Computed values

CdTe, F substitutional on Te, lowest formation energy configuration for each q by hybrid DFT (HSE06) (remark: not checked against measurements) → relaxation volume (charge -1, Fermi level at the valence band top) -33.5 Å³, relaxation volume (charge -1, Fermi level at the conduction band bottom) -47.3 Å³, slope of the formation energy with tensile biaxial strain in the (001) plane (charge -1, Fermi level at the valence band top, minimum over orientations) 26 meV/%, slope of the formation energy with tensile biaxial strain in the (001) plane (charge -1, Fermi level at the valence band top, maximum over orientations) 123 meV/%, slope of the formation energy with tensile strain under uniaxial stress along [110] (charge -1, Fermi level at the valence band top, minimum over orientations) 13 meV/%, slope of the formation energy with tensile strain under uniaxial stress along [110] (charge -1, Fermi level at the valence band top, maximum over orientations) 69 meV/%
o-HfO2 [Pca21, orthorhombic], La substitutional on Hf adjacent to an Y substitutional on Hf, lowest formation energy configuration for each q by DD-r2SCAN (remark: not checked against measurements) → relaxation volume (charge 0) 20.0 Å³, slope of the formation energy with tensile biaxial strain in the (001) plane (charge 0) -359 meV/%, slope of the formation energy with tensile strain under uniaxial stress along [100] (charge 0) -115 meV/%